* Ti(HCl)(NH2)Cl3 adsorbed on N/Ti-terminated TiN(100): rev-vdW-DF2 shortest bond from adsorbate Ti to surface N 1.97 Å, shortest bond from adsorbate Ti to surface Ti 2.96 Å, shortest bond from adsorbate Cl to surface Ti 2.51 Å, shortest bond from adsorbate N to surface Ti 2.15 Å, longest Ti-Cl bond length within the adsorbate 2.96 Å, Cl-H bond length within the adsorbate 1.30 Å